Calculated properties

Oᵢ-Zr(Hf) in m-hafnium oxide (charge +1, spin 1/2, about C1 symmetry, nucleus: O with 3 Hf at 2.05 to 2.13 Å and 1 O at 2.29 Å, 2.29 Å from the atom with the most spin) was studied in r2SCAN on HSE06 geometries (remark: this charge is never the stable one; in a test radical the isotropic part was over 25% off the all-electron value), where its a_iso(¹⁷O) equals -27.6 MHz and its ¹⁷O dipolar hyperfine coupling T (A∥ = a_iso + 2T) equals -19.4 MHz. Within r2SCAN on HSE06 geometries, Zn(Al)-Zn(Al) in corundum (alumina) (charge 0, spin 1, about Ci symmetry, nucleus: O with 3 Al at 1.83 to 1.94 Å and 1 Zn at 1.91 Å, 3.01 Å from the atom with the most spin, mean of 2 alike) (remark: HSE06, which gave the structure, may spread the hole too far; in a test radical the isotropic part was over 25% off the all-electron value) is found to have an a_iso(¹⁷O) of -5.87 MHz and a ¹⁷O dipolar hyperfine coupling T (A∥ = a_iso + 2T) of -5.49 MHz.